Calculated properties

| crystal | space group | case | method | remark | result |
|---|---|---|---|---|---|
| Hf2MnRh | P4/mmm | - | GGA-PBEsol | - | atomic volume 15.9 Å3/atom |
| Nb2TiMoC4 | I-4m2 | (100) surface, 8.8 Å film | HISS | - | D(E) averaged from about 0.2 eV below to about 0.2 eV above EF 0.350 states/eV per atom |
| (001) Cu5Ag2 surface | I4/mmm | 11.9 Å thick film | r²SCAN | - | γ_surf 0.99 J m-2 |
| In3Ag8Sr3 | C2/m | neutral point defect Vac_In (next to 6 Ag and 2 In), 28-atom supercell, elemental reference states | LDA | doubtful: it includes the strain energy of another functional's geometry | energy of formation 1.58 eV |